{"formula": "NiZr₃Hf₃Sb₂", "sg": "P31m", "case": "neutral interstitial H atom (Hᵢ), simulation box of 27 atoms", "xc": "r2SCAN", "largest displacement magnitude among host-lattice atoms [Å]": 0.037}
{"formula": "HfTiNi2Ge4", "sg": "P4mm", "case": "neutral Ti interstitial, 32-atom cell", "xc": "r2SCAN", "largest displacement magnitude among host-lattice atoms [Å]": 0.336}
{"formula": "Zn₃CdS₃Se", "sg": "Cm", "case": "neutral interstitial O atom (Oᵢ), simulation box of 32 atoms", "xc": "HSE06", "largest displacement magnitude among host-lattice atoms [Å]": 0.427}
{"formula": "Fe₄ZnMnO₈", "sg": "F-43m", "case": "neutral interstitial H atom (Hᵢ), simulation box of 28 atoms", "xc": "PBEsol", "largest displacement magnitude among host-lattice atoms [Å]": 0.369}
{"formula": "SnThRb₂S₄", "sg": "P2/m", "case": "neutral Th self-interstitial (Thᵢ), simulation box of 32 atoms", "xc": "r2SCAN", "largest displacement magnitude among host-lattice atoms [Å]": 2.826}
{"formula": "USb₂ (uranium diantimonide)", "sg": "P4/nmm", "case": "neutral U self-interstitial (Uᵢ), simulation box of 24 atoms", "xc": "PBEsol", "largest displacement magnitude among host-lattice atoms [Å]": 0.421}
{"formula": "NbO-type molybdenum mononitride", "case": "neutral interstitial C atom (Cᵢ), simulation box of 24 atoms", "xc": "r2SCAN", "largest displacement magnitude among host-lattice atoms [Å]": 0.060}
{"formula": "CsCr5S8", "sg": "C2/m", "case": "neutral He interstitial, 28-atom cell", "xc": "r2SCAN", "remark": "not the ground state", "largest displacement magnitude among host-lattice atoms [Å]": 0.254}